Fr5AgO2Se (P4/mmm, No. 123) was studied in r2SCAN+rVV10, where its average QTAIM charge of Fr equals 0.77 e, its average QTAIM charge of Ag equals 0.21 e, its average QTAIM charge of O equals -1.30 e and its average QTAIM charge of Se equals -1.45 e.